Crystal & Space group & Functional & Energy separation between the two highest valence bands [eV] \\
\hline
BiLaSe3 & P21/m & r²SCAN+rVV10 & 0.50 \\
SrBa3F8 & I4/mmm & r²SCAN & 0.00 \\
RbNa2AlF6 & P21/c & r²SCAN & 0.00 \\
Tl2KSbCl6 & R3 & r²SCAN+rVV10 & 0.59 \\
RbSbP2O8 & P-3 & r²SCAN & 0.00 \\
C10H7ClO & Pna21 & r²SCAN+rVV10 & 0.00 \\
švenekite (CaH4As2O8) & - & r²SCAN & 0.00 \\
half-Heusler BiRhZr & - & r²SCAN & 0.00 \\
C12H17BrO2 & P-1 & r²SCAN+rVV10 & 0.11 \\
ZrCe2Sr3N6 & C2/m & r²SCAN & 0.04 \\
Cu2AgFrCl4 & I222 & r²SCAN+rVV10 & 0.53 \\
RbTl(SeO4)2 & R-3 & r²SCAN & 0.00 \\